YAu₆In (Pmm2) / DFT (r2SCAN) (remark: metallic, and in good metals electrons carry most of the heat) / ratio of bulk modulus to shear modulus 6.33 / longitudinal sound velocity 3.08 km s⁻¹ / transverse speed of sound 1.11 km s⁻¹ / mean sound speed 1.26 km s⁻¹ / Debye temperature θD 141 K / κ_min 0.41 W/m-K
Ba₂Ga₂Al (C2/m) / DFT (r2SCAN) / ε′(633 nm) 5.3 / imaginary part of the dielectric constant at a wavelength of 633 nm 22
VMoPt₁₄ (P4/mmm) / DFT (r2SCAN) / net spin moment 0.0 μ_B/atom
VMn₃Rh₄ (Pmmm) / DFT (r2SCAN) / average volume per atom 14 Å3/atom
Cu₂GaSnTe₄ (I4̄2m) / r2SCAN+rVV10 / first-neighbor distance r(Cu–Te) 2.57 Å / first-neighbor distance r(Ga–Te) 2.63 Å / first-neighbor distance r(Sn–Te) 2.93 Å
Ca3Rh2Sn7 (Cmmm) / DFT (r2SCAN) / reflectance at 450 nm 49 % / reflectance at 550 nm 48 % / reflectance at 633 nm 51 % / reflectance at 650 nm 53 %
C₁₄H₁₇N₃O₅ (P1̄) / r2SCAN+rVV10 shifted to the HSE06 gap / refractive index (589 nm, 35° from c) 1.50 / refractive index at 589 nm in a direction 32° from the b axis 1.90 / principal refractive index at 589 nm (48° from a) 1.92
Bi₃OSe₃ (P6₃/m) / hybrid DFT (HSE06) / calculated bandgap 0.0 eV
HgBeTe₂ (P4̄m2) / r2SCAN+rVV10 / elastic stiffness constant C11 84.0 GPa / elastic stiffness constant C12 25.5 GPa / elastic stiffness constant C13 41.9 GPa / elastic stiffness constant C33 76.7 GPa / elastic stiffness constant C44 28.1 GPa / elastic stiffness constant C66 14.6 GPa
RhGa₄Al (I4/mcm) / DFT (r2SCAN) / first-neighbor distance r(Rh–Al) 2.40 Å / first-neighbor distance r(Rh–Ga) 2.65 Å
MgNi₄Zn₈ (I4/mmm) / DFT (r2SCAN) / number of 3d electrons per nickel atom in filled states 9.1 / DOS-weighted average of E − EF over occupied Ni 3d states -1.88 eV / number of 3d electrons per zinc atom in filled states 10 / DOS-weighted average of E − EF over occupied Zn 3d states -7.55 eV
C₁₆H₁₇NO₃S (P1̄) / r2SCAN+rVV10 / conduction-band density-of-states effective mass 10 m_0 / effective density of states at the conduction band edge at 300 K 8e+20 per cm³ / energy separation between the two lowest conduction bands 0.00 eV / hole effective mass mp* 28 m_0 / density of states effective mass of holes 12 m_0 / VB effective density of states at 300 K 1e+21 per cm³
Cs4NpS4 (I-42m) / r2SCAN+rVV10 / average Bader charge of Cs 0.79 e / average Bader charge of Np 1.84 e / average Bader charge of S -1.25 e
Zr3Co7Ni2 (R-3m) / DFT (r2SCAN) / Zr-4d N(EF) per eV per Zr atom 0.51 / Co-3d N(EF) per eV per Co atom 0.50 / Ni-3d N(EF) per eV per Ni atom 0.27
C₁₁H₁₀ClNO₂S (P1̄) / r2SCAN+rVV10 / elastic stiffness constant C11 15.6 GPa / elastic stiffness constant C12 6.2 GPa / elastic stiffness constant C13 7.9 GPa / elastic stiffness constant C22 24.9 GPa / elastic stiffness constant C23 8.2 GPa / elastic stiffness constant C33 28.0 GPa
CaLaH₅ (I4₁md) / DFT (r2SCAN) / formation energy -0.7 eV/atom
Cu2InAlS4 (I-4) / hybrid DFT (HSE06) / calculated minimum direct band gap 2.07 eV / calculated band gap in the presence of spin-orbit coupling 2.05 eV
Sb₂TeS₂ (R3̄m) / r2SCAN+rVV10 / elastic stiffness constant C11 84.7 GPa / elastic stiffness constant C12 32.3 GPa / elastic stiffness constant C13 19.2 GPa / elastic stiffness constant C33 35.6 GPa / elastic stiffness constant C44 19.9 GPa / elastic stiffness constant C14 -8.6 GPa
AgNiPuO₆ (P3̄1c) / r2SCAN+U / EFG tensor eigenvalue Vzz for Ag -0.32 ×10²¹ V/m² / (Vxx − Vyy)/Vzz at the Ag site 0.00 / EFG tensor eigenvalue Vzz for Ni -1.75 ×10²¹ V/m² / (Vxx − Vyy)/Vzz at the Ni site 0.00 / size of the Ni NMR quadrupolar coupling CQ 6.85 MHz / max. NQR freq. (Ni) 3.42 MHz
Y₄Co₃Al₁₆ (P4/mmm) / DFT (r2SCAN) / average Bader charge of Y 1.37 e / average Bader charge of Co -3.58 e / average Bader charge of Al 0.33 e
Cs₂LiBiCl₆ (Fm3̄m) / r2SCAN shifted to the HSE06 gap + SOC / direct-transition absorption onset at α = 10 × 10⁴ cm⁻¹ 3.88 eV / direct-transition absorption coefficient α(589 nm) 0.00 per μm / ideal solar cell efficiency η (thickness L = 0.5 μm, direct absorption) 0.1 %
Mg5In (P-62m) / DFT (r2SCAN) / number of 5s electrons per indium atom in filled states 1.7 / DOS-weighted average of E − EF over occupied In 5s states -5.87 eV / number of 5p electrons per indium atom in filled states 3.7 / DOS-weighted average of E − EF over occupied In 5p states -2.85 eV
VNi₂Rh₆ (C2/m) / DFT (r2SCAN) / elastic stiffness constant C11 412 GPa / elastic stiffness constant C12 197 GPa / elastic stiffness constant C13 137 GPa / elastic stiffness constant C22 351 GPa / elastic stiffness constant C23 189 GPa / elastic stiffness constant C33 426 GPa
n-decane (C₁₀H₂₂) / r2SCAN+rVV10 / ratio of bulk modulus to shear modulus 1.81 / longitudinal sound velocity 4.18 km s⁻¹ / transverse speed of sound 2.36 km s⁻¹ / mean sound speed 2.62 km s⁻¹ / Debye temperature θD 403 K / κ_min 1.3 W/m-K